First-principles data

## PtSb2Y6 in P-62m, No. 189
r²SCAN+rVV10 results
logarithmic volume derivative of the magnetic moment: 0.32
bulk modulus −V(∂P/∂V): 70.2 GPa

## Cr3Ir12Mn in P4/mmm, No. 123
r2SCAN results
logarithmic volume derivative of the magnetic moment: 2.04
bulk modulus −V(∂P/∂V): 310 GPa